DFT results

At the DFT (r2SCAN) level, a (10-10)-oriented slab of titanium germanide Ti2Ge (about 12 Å thick, with Zr for the outermost Ti) shows a work function of 3.4 eV. At the hybrid DFT (HSE06) level, a (1 1 0) slab of La-Zn-Al compound La3Zn2Al (space group No. 123) (13.0 Å film) shows a work function of 3.1 eV. According to hybrid DFT (HSE06), the (110) surface of Hf4ZrCo5 (space group P4/mmm) (8.8 Å film) (remark: doubtful) has a work function of 4.1 eV. According to hybrid DFT (HSE06), a (1 0 0) slab of Sr-Pd-Zn-Sn compound SrPdZnSn2 (space group No. 129) (9.1 Å film) has a work function of 4.0 eV. According to HISS, a (10-11) slab of Ca-Mg-Y compound Ca3Mg4Y2 (space group No. 164) (12.9 Å film) has a work function of 3.0 eV. At the DFT (r2SCAN) level, a (11-20) slab of lanthanum iron silicide LaFeSi2 (space group No. 166) (3.9 Å film) shows a work function of 3.6 eV. According to rev-vdW-DF2, a (11-20) slab of lanthanum rhodium arsenide La2RhAs2 (space group No. 194) (8.5 Å film) has a work function of 3.7 eV. At the DFT (PBEsol) level, the (110) surface of VCo2Ga (space group Fm-3m) (6.0 Å film) shows a work function of 4.8 eV. According to DFT (r2SCAN), a (0 1 0) slab of Ta-W-Mo compound TaW3Mo4 (space group No. 71) (6.7 Å film) has a work function of 4.8 eV. According to hybrid DFT (HSE06), the (10-11) surface of Nb6Cu7 (space group R-3m) (12.6 Å film) has a work function of 3.8 eV. According to DFT (LDA), a (100)-oriented slab of calcium iridium phosphide CaIrP (about 8 Å thick (on the ordered crystal's own axes)) has a work function of 3.6 eV. At the HSE12 level, a (0 1 0) slab of Cr-Ni compound Cr4Ni (space group No. 69) (3.9 Å film) shows a work function of 4.7 eV. According to DFT (PBEsol), a (0 1 0) slab of Ti-Zn-Al compound Ti3ZnAl (space group No. 63) (10.3 Å film) has a work function of 4.5 eV. At the DFT (r2SCAN) level, a (0 0 1) slab of scandium copper selenide Sc2CuSe (space group No. 63) (11.6 Å film) shows a work function of 3.3 eV. At the DFT (PBEsol) level, a P dopant on a Se site in a sheet of Nb2WS4Se2 (1 in 8) (remark: doubtful) shows a work function of 5.9 eV. At the DFT (LDA) level, a (1 1 0) slab of Mo-Ir-Al compound MoIr3Al2 (space group No. 123) (6.1 Å film) shows a work function of 5.1 eV.